First-principles data

Ga5NaS8 (P-42m) by r2SCAN+rVV10 => formation energy -0.89 eV per atom
ZrBe4N4 (C2/c) by r2SCAN => formation energy -1.24 eV per atom
ReCuO4 (Fd-3m) by r2SCAN+U => formation energy -1.50 eV per atom
SmLa2O4I (P4/mmm) by r2SCAN => formation energy -3.44 eV per atom
GaTlTe2 (I4/mcm) by r2SCAN+rVV10 => formation energy -0.44 eV per atom
Ta2CuO6 (P2_1/c) by HSE06 => formation energy -2.43 eV per atom
ScNiPt6 (Fm-3m) by r2SCAN => formation energy -0.55 eV per atom
LuMg2O5B (Pbam) by r2SCAN+rVV10 => formation energy -3.16 eV per atom
ZrSc4N5 (Cmmm) by r2SCAN => formation energy -2.17 eV per atom
Ta2ZnO6 (P4_2/mnm) by HSE06 => formation energy -2.64 eV per atom
Cu7Ni (Fm-3m) by r2SCAN => formation energy 0.01 eV per atom
Rh2Ni3O6 (C2/m) by r2SCAN+U => formation energy -1.00 eV per atom